DFT results

CdSe (P42/mnm) ((100) biaxial strain, ε = +3%) was studied in r2SCAN, where its mean in-plane stress, positive in tension equals 1.576 GPa. RhSnTe (P21/c) ((010) biaxial strain, ε = -3%) was studied in HSE06, where its lattice constant a equals 6.476 Å, its lattice constant b equals 6.723 Å, its lattice constant c equals 6.563 Å, its density equals 9.135 g/cm³, its mean distance to the nearest neighbour equals 2.587 Å and its shortest distance from Te to its first shell of neighbours equals 2.617 Å. PbZnSSe (R3m) was studied in HSE06, where its density equals 5.646 g/cm³, its mean distance to the nearest neighbour equals 2.558 Å, its lattice constant a equals 3.997 Å, its lattice constant c equals 73.38 Å and its mean distance from the Pb site to its 4 nearest neighbours equals 2.935 Å. Within r2SCAN, YAlGeO5 (Pbam) (shear strain of +3.38% between the [100] and [001] directions) is found to have a mean distance to the nearest neighbour of 1.886 Å, a shortest distance from Ge to its first shell of neighbours of 1.758 Å and a longest distance from Ge to its first shell of neighbours of 1.916 Å. Ni8AgSn3 (P-6m2) was studied in PBEsol, where its density equals 9.750 g/cm³, its mean distance to the nearest neighbour equals 2.476 Å, its lattice constant a equals 4.224 Å, its lattice constant c equals 10.29 Å and its mean distance from the Sn site to its 11 nearest neighbours equals 2.640 Å. PuPd2Si2 (I4/mmm) ((110) biaxial strain, ε = +0.8%) was studied in PET-OMat-S (machine-learned potential), where its volume equals 17.4 Å³/atom. CrPt6As (P4/mmm) was studied in rSCAN, where its density of states within about 0.2 eV of the Fermi level equals 0.961 states/eV per atom, its spin polarisation near the Fermi level equals 37.59 % and its largest spin moment on one atom equals 3.089 μB. In experiments on MnS (wurtzite, P63mc) at ambient pressure, the density is 3.248 g/cm³. Within PBEsol, wurtzite MnS (P = 6 GPa) (remark: not the ground state) is found to have a density of 5.912 g/cm³, a mean distance to the nearest neighbour of 2.124 Å, a shortest distance from Mn to its first shell of neighbours of 2.124 Å, a longest distance from Mn to its first shell of neighbours of 2.205 Å and a change in volume of -42.48 %. PbZrO3 (R-3) (+0.5% uniaxial strain along [0001]) was studied in GLLB-SC, where its theoretical band gap equals 5.08 eV. Na2BiSbO4 (C2) was studied in r²SCAN+D3(BJ), where its mean electronic relative permittivity equals 4.439 and its long-wavelength refractive index (mean over directions) equals 2.107. Within LDA, CuCr4AlSe8 (F-43m) (+2% strain along [110], no Poisson relaxation) is found to have a largest spin moment on one atom of 3.283 μB. C4Cl4S3 (P-1) was studied in r²SCAN+D3(BJ) (remark: doubtful), where its mean electron effective mass equals 2.16 m_e. Within SCAN, Ga2Al2PAs3 (P3m1) (+2% uniaxial strain along [0001]) is found to have a hole mass (harmonic mean over directions) of 0.204 m_e, an energy relative to the unstrained cell of 4.300 meV/atom and a uniaxial stress, positive in tension of 3.074 GPa. Hf2Zr5C3N4 (R3m) (P = 8 GPa) was studied in r2SCAN, where its change in volume equals -2.931 %. Within r2SCAN, Ti8Co3Cu5 (P4mm) is found to have a net magnetic moment of 0.20 μB/atom. Within PBEsol, Ni4AsN7 (R3) is found to have a theoretical band gap of 0.00 eV.